Computed values

When a Ga atom (bonded to 4 O at 1.81 to 1.86 Å) in amorphous ternary oxide containing indium and gallium in a mole ratio of 1 to 5 (defect-free, melt-quenched sample 6) is calculated with r2SCAN (remark: such values missed their lab check; a learned potential made the glass), the quadrupole interaction constant C_Q of the ⁷¹Ga nucleus is -16.9 MHz and the EFG asymmetry parameter η is 0.50. We ran r2SCAN on a Ga atom (bonded to 4 O at 1.82 to 1.88 Å) (the 2nd highest in coupling of 3 such) in amorphous Ga-Zn oxide (Ga:Zn = 1:1) (defect-free, quenched sample 4) (remark: such values missed their lab check; a learned potential made the glass) and found that its quadrupole interaction constant C_Q of the ⁷¹Ga nucleus is 11.0 MHz and its EFG asymmetry parameter η is 0.25. When a Ga atom (bonded to 5 O; 2.30 Å from the defect) at interstitial H (charge +1; as a hydroxyl; nearest metals Zn at 2.3 Å, Ga at 2.3 Å, Zn at 2.8 Å, Ga at 2.9 Å and Ga at 3.0 Å) in non-crystalline In–Ga–Zn oxide with [In]:[Ga]:[Zn] = 1:3:2 is calculated with LAK on r²SCAN geometries (remark: such values missed their lab check; a learned potential made the glass; includes a lasting rearrangement of the glass), the quadrupole interaction constant C_Q of the ⁷¹Ga nucleus is -23.5 MHz. When a Ga atom (bonded to 4 O at 1.83 to 1.91 Å) in amorphous ternary oxide containing gallium and zinc in a mole ratio of 2 to 1 (defect-free, melt-quenched sample 3) is calculated with r2SCAN (remark: such values missed their lab check; a learned potential made the glass; the sign means little, as η is near 1), the quadrupole interaction constant C_Q of the ⁷¹Ga nucleus is -15.1 MHz and the EFG asymmetry parameter η is 0.97. When a Ga atom (bonded to 5 O; 3.74 Å from the defect) at interstitial H (charge -1; as a hydroxyl; nearest metals Ga at 2.4 Å, Ga at 2.6 Å, Ga at 3.0 Å, Ga at 3.4 Å and Ga at 3.4 Å) in Ga2O3 in the amorphous state is calculated with LAK on r²SCAN geometries (remark: such values missed their lab check; a learned potential made the glass; metals trap two of the electrons; includes a lasting rearrangement of the glass), the quadrupole interaction constant C_Q of the ⁷¹Ga nucleus is -22.9 MHz. When a Ga atom (bonded to 4 O; 3.84 Å from the defect) at an O vacancy with one H 2.4 Å away (charge -1; as H on metal; the missing O was bonded to 2 Ga and 1 Zn; the metals nearest to the vacant site are Ga at 1.5 Å, Zn at 1.7 Å, Ga at 2.1 Å, Ga at 2.6 Å and Ga at 2.9 Å) in amorphous Ga-Zn oxide (Ga:Zn = 5:1) is calculated with HSE06 on r²SCAN geometries (remark: such values missed their lab check; a learned potential made the glass; metals trap two of the electrons), the quadrupole interaction constant C_Q of the ⁷¹Ga nucleus is -12.5 MHz. When a Ga atom (bonded to 4 O; 3.92 Å from the defect) at an O vacancy holding one H (charge +1; as H on metal; the missing O was bonded to 2 Ga and 1 Zn; nearest metals Ga at 1.9 Å, Ga at 1.9 Å, Zn at 2.3 Å, Zn at 3.6 Å and Zn at 3.7 Å) in non-crystalline In–Ga–Zn oxide with [In]:[Ga]:[Zn] = 1:4:1 is calculated with LAK on r²SCAN geometries (remark: such values missed their lab check; a learned potential made the glass; the sign means little, as η is near 1), the quadrupole interaction constant C_Q of the ⁷¹Ga nucleus is -24.9 MHz. When a Ga atom (bonded to 4 O at 1.82 to 1.86 Å) in amorphous In-Ga-Zn oxide (In:Ga:Zn = 3:2:1) (defect-free, quenched sample 7) is calculated with r2SCAN (remark: such values missed their lab check; a learned potential made the glass; the sign means little, as η is near 1), the quadrupole interaction constant C_Q of the ⁷¹Ga nucleus is 8.0 MHz and the EFG asymmetry parameter η is 0.93. When a Ga atom (bonded to 4 O; 3.81 Å from the defect) at interstitial H (charge -1; as a hydroxyl; nearest metals Ga at 2.5 Å, Zn at 2.7 Å, Ga at 2.8 Å, Zn at 2.9 Å and In at 2.9 Å) in non-crystalline In–Ga–Zn oxide with [In]:[Ga]:[Zn] = 1:3:6 is calculated with LAK on r²SCAN geometries (remark: such values missed their lab check; a learned potential made the glass; metals trap two of the electrons, and in HSE06 such forms are almost never as stable as charge +1; includes a lasting rearrangement of the glass), the quadrupole interaction constant C_Q of the ⁷¹Ga nucleus is 12.2 MHz. We ran LAK on r²SCAN geometries on a Ga atom (bonded to 4 O; 3.29 Å from the defect) at an O vacancy holding two H (charge 0; as two H on metals; the missing O was bonded to 1 In and 2 Ga; nearest metals Ga at 2.0 Å, Ga at 2.1 Å, In at 2.4 Å, In at 2.9 Å and Ga at 3.6 Å) in amorphous ternary oxide containing indium and gallium in a mole ratio of 2 to 1 (remark: such values missed their lab check; a learned potential made the glass) and found that its quadrupole interaction constant C_Q of the ⁷¹Ga nucleus is 14.8 MHz. We ran HSE06 on r²SCAN geometries on a Ga atom (bonded to 4 O at 1.80 to 1.89 Å) (the lower in coupling of 2 such) in amorphous In-Ga-Zn oxide (In:Ga:Zn = 1:2:1) (defect-free, quenched sample 5) (remark: such values missed their lab check; a learned potential made the glass) and found that its quadrupole interaction constant C_Q of the ⁷¹Ga nucleus is 18.2 MHz. When a Ga atom (neighbours O at 1.87, 1.87, 1.87 and 1.99 Å; H at 1.78 Å; nearest metal In at 3.00 Å; 1.78 Å from the defect) at interstitial H (charge -1; as H on metal; nearest metals Ga at 1.8 Å, In at 2.0 Å, In at 2.7 Å, Ga at 3.2 Å and In at 3.4 Å) in amorphous In-Ga oxide (In:Ga = 1:2) is calculated with r2SCAN (remark: such values missed their lab check; a learned potential made the glass; usually not the lowest form at this charge), the quadrupole interaction constant C_Q of the ⁷¹Ga nucleus is -17.0 MHz and the EFG asymmetry parameter η is 0.18. When a Ga atom (bonded to 4 O; 3.28 Å from the defect) at an O vacancy (charge 0; the missing O was bonded to 1 In and 2 Ga; nearest metals Ga at 1.5 Å, In at 1.9 Å, Ga at 2.4 Å, Ga at 3.3 Å and Ga at 3.7 Å) in non-crystalline In–Ga–Zn oxide with [In]:[Ga]:[Zn] = 2:3:1 is calculated with LAK on r²SCAN geometries (remark: such values missed their lab check; a learned potential made the glass), the quadrupole interaction constant C_Q of the ⁷¹Ga nucleus is 30.1 MHz.